Calculated properties

When As on N's site next to a vacancy of N in wurtzite GaN [P63mc] (in its lowest form at each charge) is calculated with HSE06 (remark: not checked against measurements), the change in formation energy at a hydrostatic volume change of -1.5% (charge 0) is 274 meV, the change in formation energy at a hydrostatic volume change of +1.5% (charge 0) is -278 meV, the change in formation energy at -2% biaxial strain in the (001) plane (charge 0) is 431 meV, the change in formation energy at +2% biaxial strain in the (001) plane (charge 0) is -543 meV, the change in formation energy at -1% strain under uniaxial stress along [100] in the most favourable orientation (charge 0) is 23 meV and the change in formation energy at +1% strain under uniaxial stress along [100] in the most favourable orientation (charge 0) is -115 meV.

When a suspended (001)-oriented film, 1.14 nm in thickness, of TaP [I4₁md, No. 109] (8 atomic layers, unlike faces with the top one Ta-terminated, 300 K, current along the more conductive in-plane <100> axis) is calculated with RPBE on rescaled r2SCAN geometries (remark: not checked against measurements; functionals differ widely on its moments), the ballistic conductance per width (Fermi level shifted by -0.2 eV) is 8.71 G₀/nm, the ballistic conductance per width (Fermi level shifted by -0.1 eV) is 8.12 G₀/nm, the ballistic conductance per width (Fermi level shifted by +0.1 eV) is 6.61 G₀/nm and the ballistic conductance per width (Fermi level shifted by +0.2 eV) is 6.01 G₀/nm.

When 3C-SiC (F-43m) with Ga on 6.25% of the Si sites (3.0×10²¹ cm⁻³) (periodic array of neutral dopants, at the undoped r2SCAN lattice, no spin-orbit coupling) is calculated with HSE06 on r2SCAN geometries (remark: this method missed its lab check), the computed change in the band gap on doping (between the host-like band edges) is -0.090 eV.

When a Zr-for-Ta substitution in ferroelectric TaLiO₃ is calculated with HSE06 (remark: less sure for a partly filled d or f shell; the host's gap is unsure), the transition level above valence band (+3/-1) is 1.11 eV and the transition level below conduction band (+3/-1) is 4.38 eV.

We ran PBEsol ΔSCF on HSE06 geometries on a Si atom (bonded to 3 Si at 2.38 to 2.40 Å; 0.0 Å from the defect's centre; 0.6 Å into the Si from the interface) at a Si dangling bond (backed by three Si) (charge -1; 0.6 Å into the Si from the interface) in a stack of SiO₂/Si(001) (model 3) (remark: atoms' shifts narrowly missed their lab check; one small model of the interface; the frozen core made Si's shifts 12% too large in test molecules) and found that its core-level Si 2p binding-energy shift (relative to the same atom without the defect) is -1.29 eV, its initial-state part of the Si 2p shift (relative to the same atom without the defect) is -1.00 eV and its final-state (screening) part of the Si 2p shift (relative to the same atom without the defect) is -0.29 eV.

When BHOC(CF₃)(CHC(CF₃)(O))(a) → BOC(CF₃)(CHC(CF₃)(O))(a) + H(a) on iridium(211) is calculated with RPBE//rev-vdW-DF2 (remark: not checked against measurements), the reaction energy (each species adsorbed separately) is -0.94 eV.

When MoCl5 adsorbed on dehydrated amorphous SiO₂ with 1.4 free OH groups per nm² and strained, exposed Si atoms (1.45 nm² cell, gas at 10 Pa) is calculated with transition-state theory on HSE06-D3(BJ)//r2SCAN+rVV10 (remark: not checked against measurements; one patch of a glass that a learned potential made; the slab has a lower form), the log10 of the equilibrium fractional coverage by the intact molecule, ignoring reactions (250 °C) is -4.7.

We ran LAK on r2SCAN geometries on an In atom (neighbours O at 2.11, 2.15, 2.26 and 2.28 Å; H at 1.76 Å; nearest metal Zn at 3.00 Å; 1.76 Å from the defect) at an O vacancy holding one H (charge +1; as H on metal; the missing O was bonded to 3 In and 1 Zn; nearest metals In at 2.0 Å, In at 2.3 Å, In at 2.5 Å, Zn at 2.6 Å and Zn at 2.6 Å) in amorphous InZnO_x (In/Zn = 1/1) (remark: such values missed their lab check, which had only other elements; a learned potential made the glass) and found that its quadrupole coupling C_Q of ¹¹⁵In is -256 MHz and its field-gradient asymmetry η is 0.52.